- ordered Cs₀.₇₅Rb₀.₂₅Cl (Cmmm, No. 65), biaxial ε∥ = -1%, (001) plane: PET-OMat-S (machine-learned potential) average volume per atom 35.4 Å^3/atom
- CoAgIn₅Sn (P4mm, No. 99), at 1.5 GPa: GGA-PBEsol magnetization M 0.07 μB per atom
- ZrPt₂NiGe₄ (Pm, No. 6), under uniaxial strain of +1% in the [010] direction: GGA-PBEsol longest Pt–neighbour distance in the first coordination sphere 3.060 Å, average strain perpendicular to the loading direction -0.362 %
- Sr3Nb2CrO9 (P-3m1): r²SCAN computed lowest unoccupied minus highest occupied band energy on the Brillouin-zone sampling grid (can exceed the band gap, 0 if smaller than 0.1 eV) 0.00 eV